* RbKAu$_{4}$As$_{2}$ (space group I-4, no. 82): r²SCAN+rVV10 effective mass of electrons in the (001) plane 0.73 m_e, electron effective mass along the c axis 0.14 m_e
* Mg$_{30}$ZnMnO$_{32}$ (space group P4/mmm, no. 123): r²SCAN+U effective mass of electrons in the (001) plane 0.37 m_e, electron effective mass along the c axis 0.38 m_e
* Na$_{3}$H$_{2}$I (space group Immm, no. 71): DFT-r2SCAN a-axis electron effective mass 0.42 m_e, effective electron mass in the b direction 0.46 m_e, electron effective mass along the c axis 0.57 m_e
* BaIn2ZrF8 (space group P2/m): DFT-r2SCAN a-axis electron effective mass 0.39 m_e, effective electron mass in the b direction 1.1 m_e, effective electron mass along c* 1.3 m_e
* K$_{2}$SiO$_{2}$(OH)$_{2}$·5H$_{2}$O (space group P2$_{1}$, no. 4): r²SCAN+rVV10 effective electron mass at 26° to the [10−1] direction 0.53 m_e, effective mass of electrons in the plane perpendicular to that direction 0.51 m_e
* hexagonal Tb(OH)3 (space group P63/m): DFT-r2SCAN effective mass of electrons in the (001) plane 0.62 m_e, electron effective mass along the c axis 0.56 m_e
* CsGaVF$_{6}$ (space group P312, no. 149): r²SCAN+U effective mass of electrons in the (001) plane 0.58 m_e, electron effective mass along the c axis 0.64 m_e
* C$_{15}$H$_{8}$ClFO$_{2}$ (space group P-1, no. 2): r²SCAN+rVV10 effective electron mass at 8° to the [1−10] direction 2.1 m_e, effective electron mass at 11° to the [110] direction 8.3 m_e, m$_{e}$* at 5° from the ab-plane normal 35 m_e
* Al2Si2O7 (space group C2/c): DFT-r2SCAN conduction-band effective mass at 9° from the a axis 0.44 m_e, effective electron mass in the b direction 0.45 m_e, m$_{e}$* at 9° from the ab-plane normal 0.45 m_e
* TlAmMo2O8 (space group P4/nnc): DFT-r2SCAN effective mass of electrons in the (001) plane 3.1 m_e, electron effective mass along the c axis 2.1 m_e
* AgBiO$_{2}$ (space group C2/m, no. 12): DFT-r2SCAN effective electron mass in the b direction 0.37 m_e, electron effective mass m$_{e}$* at 4° from c 0.38 m_e, electron mass in a direction 4° away from the perpendicular to the b–c plane 1.2 m_e
* CeV$_{2}$O$_{6}$(IO$_{3}$) (space group Pbcm, no. 57): DFT-r2SCAN electron effective mass along the c axis 8.1 m_e
* K$_{2}$RuONBr$_{5}$ (space group Pnma, no. 62): r²SCAN+rVV10 electron effective mass along the c axis 1.2 m_e, effective electron mass in the b direction 2.4 m_e, a-axis electron effective mass 3.8 m_e
* Na$_{3}$MoO$_{4}$Cl (space group P4/nmm, no. 129): DFT-r2SCAN effective mass of electrons in the (001) plane 2.7 m_e, electron effective mass along the c axis 3.9 m_e
* Sr$_{6}$MgRu$_{2}$O$_{12}$ (space group C2/m, no. 12): DFT-r2SCAN effective electron mass in the b direction 3.4 m_e, conduction-band effective mass at 7° from the a axis 9.6 m_e, m$_{e}$* at 7° from the ab-plane normal 31 m_e
* CdO (space group P42/mnm): DFT-r2SCAN effective mass of electrons in the (001) plane 0.11 m_e, electron effective mass along the c axis 0.060 m_e; vs experimental value: CdO (Fm-3m): electron mass 0.14 m_e